1. amorphous Ga2O3, Ga atom (bonded to 5 O at 1.90 to 2.07 Å), defect-free, quenched sample 1: r2SCAN meta-GGA (remark: such values missed their lab check; a learned potential made the glass) quadrupole coupling C_Q of ⁷¹Ga 6.6 MHz, field-gradient asymmetry η 0.76
2. ring-closed CH2CH2CHCHCH adsorbed on the aluminum-terminated (110) face of Al3Ta: RPBE//rev-vdW-DF2 (remark: the same calculation in rev-vdW-DF2 missed its lab check) formation energy (against CH4(g) and H2(g)) 5.72 eV
3. HBr on β-Mo2N(001) with both Mo and N atoms in the terminating layer: detailed balance with unit sticking on optB88-vdW//rev-vdW-DF2 (remark: the same calculation in rev-vdW-DF2 missed its lab check on binding energies; some starts fell apart, so it may be short-lived) log10 of the desorption rate constant in s⁻¹ (200 °C) 8.9, log10 of the desorption rate constant in s⁻¹ (300 °C) 9.8, log10 of the desorption rate constant in s⁻¹ (400 °C) 10.5
4. Mo-site Ti in free-standing 2H-MoS2 single layer: HSE06 hybrid DFT (remark: not checked against measurements) formation energy when neutral (from hcp Ti and bcc Mo) -0.01 eV
5. amorphous InGaZnO4 (cooled at 3 K/ps), O atom (bonded to 1 In, 1 Ga and 2 Zn; 2.83 Å from the defect) at an O vacancy holding two H (charge +2; as one H on metal and a hydroxyl; the missing O was bonded to 3 In and 1 Zn; nearest metals In at 2.1 Å, In at 2.1 Å, In at 2.6 Å, Zn at 2.7 Å and Ga at 3.2 Å): LAK on r2SCAN geometries (remark: such values missed their lab check; a learned potential made the glass) quadrupole coupling C_Q of ¹⁷O 2.29 MHz
6. Fe diffusion in bulk fcc Cu: r2SCAN meta-GGA (remark: this method missed its lab check) activation energy including any defect formation 1.94 eV
7. In-Ga-Zn oxide (amorphous, 2:1:3 metal atomic ratio), Zn atom (bonded to 4 O; 3.28 Å from the defect) at interstitial H (charge -1; as a hydroxyl; nearest metals In at 2.5 Å, Zn at 2.7 Å, In at 2.8 Å, In at 2.8 Å and In at 3.1 Å): HSE06 on r2SCAN geometries (remark: such values missed their lab check; a learned potential made the glass; it may ionize in a larger cell; metals trap two of the electrons, and in HSE06 such forms are almost never as stable as charge +1; includes a lasting rearrangement of the glass) quadrupole coupling C_Q of ⁶⁷Zn -22.6 MHz
8. anatase TiO2:Hf (1 Hf_Ti per 8 f.u.), epitaxial (101) film at -2% misfit strain, monoclinic Cm: r2SCAN+rVV10 (remark: not checked against measurements) share of O in the valence band edge 0.97, share of Ti in the conduction band edge 0.97